At the PBEsol level, Ca1 I1 N1 Na2 (space group No. 123) (-1.5% axial strain in the [100] direction) (remark: doubtful: it includes the strain energy of another functional's geometry) shows an energy relative to the unstrained cell of -1.104 meV/atom.
At the PBEsol level, Ce1 Ga6 Pd1 (space group No. 123) (-3% equibiaxial strain in (100)) (remark: doubtful: the average over energy may be far from the value at the Fermi level itself, and can even change the other way) shows a density of states within about 0.2 eV of the Fermi level of 0.780 states/eV per atom.